Computed values

| formula | system | method | remark | ⁶⁷Zn NMR quadrupolar coupling parameter C_Q [MHz] |
|---|---|---|---|---|
| amorphous GaZnO_x (Ga/Zn = 1/5) | Zn atom (bonded to 4 O and 1 H; to 4 O without the defect; 1.95 Å from the defect) at an O vacancy with one H 2.6 Å away (charge -1; as H on metal; the missing O was bonded to 1 Ga and 2 Zn; the metals nearest to the vacant site are Zn at 1.4 Å, Zn at 1.5 Å, Zn at 1.8 Å, Ga at 2.5 Å and Zn at 2.9 Å) | HSE06 on r²SCAN geometries | such values missed their lab check; a learned potential made the glass; it may ionize in a larger cell; metals trap two of the electrons, and in HSE06 such forms are almost never as stable as charge +1 | 16.1 |